Compound, Symmetry, Method, Result
rhombohedral Ta2CSb2, R-3m, r2SCAN+rVV10, reflectance (450 nm) 49 %; reflectance (550 nm) 53 %; reflectance (633 nm) 51 %; reflectance (650 nm) 51 %
In2MoO4(TeO3)2, P21/c, r2SCAN+rVV10, electron mass (at 7° from c) 0.95 m_e; electron mass (along b) 1.2 m_e; electron mass (at 7° from the normal to the bc plane) 10 m_e